Task: estimate the HSE06 result for monoclinic SnCu3O4 in Cm, No. 8.
Answer: maximum absolute local magnetic moment on Cu (atomic-sphere integration) 0.39 Bohr magnetons

Task: estimate the HSE06 result for monoclinic FeCoF4 in P2_1/c, No. 14.
Answer: maximum absolute local magnetic moment on Fe (atomic-sphere integration) 3.46 Bohr magnetons and maximum absolute local magnetic moment on Co (atomic-sphere integration) 2.65 Bohr magnetons

Experimentally, MnCa2O4 (K2NiF4 type) has an ordered moment of 2 μB (for Mn, neutron diffraction).
Task: estimate the HSE06 result for orthorhombic MnCa2O4 in Pbam, No. 55.
Answer: maximum absolute local magnetic moment on Mn (atomic-sphere integration) 2.71 Bohr magnetons

Task: estimate the HSE06 result for monoclinic AgFeS2O8 in C2/m, No. 12.
Answer: maximum absolute local magnetic moment on Fe (atomic-sphere integration) 4.08 Bohr magnetons

Task: estimate the HSE06 result for tetragonal Ni2O5P in I4_1/amd, No. 141.
Answer: maximum absolute local magnetic moment on Ni (atomic-sphere integration) 1.47 Bohr magnetons and maximum absolute local magnetic moment on O (atomic-sphere integration) 0.20 Bohr magnetons

Task: estimate the HSE06 result for trigonal UInLiBr6 in P-31c, No. 163.
Answer: maximum absolute local magnetic moment on U (atomic-sphere integration) 1.95 Bohr magnetons

Q: What does HSE06 give for monoclinic Bi2Ba5 in C2/c, No. 15?
A: The maximum absolute local magnetic moment on Ba (atomic-sphere integration) is 0.12 Bohr magnetons.

Task: estimate the HSE06 result for orthorhombic ordered Sr0.5Ca0.5CuO2 in Amm2, No. 38.
Answer: maximum absolute local magnetic moment on Cu (atomic-sphere integration) 0.67 Bohr magnetons